Stillinger-Weber (force field) run on CdHgSSe (P3m1, #156), -1.5% uniaxial strain along [11-20] (remark: without LO-TO splitting) finished: highest Γ-point phonon frequency = 360 1/cm
PET-MAD-S 1.6 (machine-learned potential) run on TiRuIrAl (P4mm, #99) (remark: without LO-TO splitting) finished: highest Γ-point phonon frequency = 422 1/cm
PBE run on PbSi4C5 (R3m, #160), -2.4% biaxial strain in the (0001) plane (remark: without LO-TO splitting) finished: highest Γ-point phonon frequency = 929 1/cm
LDA run on InAl2P3 (I-4m2, #119) (remark: without LO-TO splitting) finished: highest Γ-point phonon frequency = 433 1/cm